First-principles data

Ga3S (space group R-3m) by r²SCAN+rVV10 -> theoretical band gap 0.00 eV
Tb3ReB7 (space group Cmcm, #63) by DFT (r2SCAN) -> line resistivity at 8 nm linewidth and 300 K (square cross-section, r2SCAN) 148.8 μΩ cm